Calculated properties

## europium-doped tetragonal ZrO$_2$ (space group P42/nmc) with Eu on 12.5% of its cation sites and compensating vacancies on 3.12% of its O sites, stress-free, Zr$_{28}$Eu$_4$O$_{62}$ SQS supercell, one configuration
DFT (LDA) results
remark: not checked against measurements
smallest pseudocubic lattice constant: 5.082 Å
intermediate pseudocubic lattice parameter: 5.087 Å
longest edge of the pseudocubic cell: 5.104 Å

## Zn-substituted Pbca ZrO$_2$ (antipolar orthorhombic), Zn/(all cations) = 3.12%, compensating O vacancy site fraction = 1.56%, in-plane cell vectors of the polar phase's (111) plane scaled by 0% biaxial strain, own orientation of lowest energy, one special quasi-random Zr$_{31}$ZnO$_{63}$ cell
r2SCAN+rVV10 results
remark: not checked against measurements
smallest pseudocubic lattice constant: 5.043 Å
intermediate pseudocubic lattice parameter: 5.094 Å
longest edge of the pseudocubic cell: 5.265 Å